Computed values

formula	case	theory	remark	C_Q(¹⁷O) [MHz]	asymmetry ηQ of the quadrupole coupling tensor
amorphous InGaZnO4 with a low mass density of 5.53 g cm⁻³	O atom (bonded to 1 Ga and 2 Zn; 3.27 Å from the defect) at interstitial H (charge -1; as a hydroxyl; nearest metals Zn at 2.4 Å, Ga at 2.4 Å, Ga at 2.5 Å, Ga at 2.6 Å and In at 2.7 Å)	r²SCAN	such values missed their lab check; a learned potential made the glass; metals trap two of the electrons, and in HSE06 such forms are almost never as stable as charge +1; includes a lasting rearrangement of the glass	4.15	0.25